We ran LAK on r²SCAN geometries on an O atom (of a hydroxyl; neighbours Zn at 1.98 Å (which has 4 O), Zn at 2.12 Å (4 O), Zn at 2.25 Å (3 O); H at 0.994 Å; 0.99 Å from the defect) at interstitial H (charge -1; as a hydroxyl; nearest metals Zn at 2.5 Å, Zn at 2.5 Å, Zn at 2.8 Å, Zn at 2.9 Å and Ga at 3.0 Å) in amorphous oxide of Ga and Zn in the atomic ratio 1:5 (remark: such values missed their lab check; a learned potential made the glass; metals trap two of the electrons, and in HSE06 such forms are almost never as stable as charge +1; includes a lasting rearrangement of the glass) and found that its electric quadrupole coupling constant C_Q of the O-17 nucleus is -4.38 MHz and its asymmetry η$_{Q}$ of the quadrupole coupling tensor is 0.44.